First-principles data

InTaO4 (C2/m), W substituting for Ta, 1 in 6
functional: r²SCAN
remark: doubtful: two programs disagree under PBEsol
maximum local spin moment: 0.417 μB